Calculated properties

Nb₄WC₂N₃ (No. 187) by r2SCAN+SOC → density of states within about 0.4 eV of the Fermi level 0.313 states/eV per atom
Mo2Co2Ni3Si8 (R3m) by r2SCAN+SOC → density of states within about 0.4 eV of the Fermi level 0.434 states/eV per atom
CdSn2O2Br2 (C2/m), sheet, 3 layers by r2SCAN+rVV10 → electron affinity 3.61 eV
LaScPt₂Zn (No. 119), (100)-oriented surface, 8.1 Å thick by HSE06 hybrid DFT → work function 3.35 eV
1T-zirconium ditelluride (No. 164), Rh_Zr defect, 1 out of 9 by TASK → density of states within about 0.4 eV of the Fermi level 0.194 states/eV per atom
LaRhSi2 (P21/m), neutral Rh-on-Si antisite (3-fold site), 32-atom cell by GGA-PBEsol → density of states within about 0.4 eV of the Fermi level 0.525 states/eV per atom
Sc₃NiGa₃Ge₂ (No. 189), (101̄0)-oriented surface, 22.9 Å thick by HSE06 hybrid DFT → theoretical band gap 0.00 eV
Rb₂MgCdF₆ (No. 225), (110)-oriented surface, 11.9 Å thick by SevenNet-l3i5 (machine-learned potential) → surface energy 0.71 J/m2
Ti₄C₂AsP (No. 187), (112̄0)-oriented surface, 6.3 Å thick by r2SCAN meta-GGA → mean distance to the nearest neighbour 2.158 Å, distance between the film's outermost nuclei 5.416 Å, shortest distance between two atoms 2.033 Å
WIr₂Al₈ (No. 71), (001)-oriented surface, 16.5 Å thick by HSEsol+SOC → theoretical band gap 0.00 eV
Ca₄YSe₅ (No. 87), Cl_Se defect (next to 4 Ca and 2 Y), 1 out of 15 by HSEsol → density of states within about 0.4 eV of the Fermi level 0.236 states/eV per atom
WGeAs (No. 12) by r2SCAN meta-GGA → lattice constant a 9.227 Å, lattice constant b 3.300 Å, lattice constant c 7.685 Å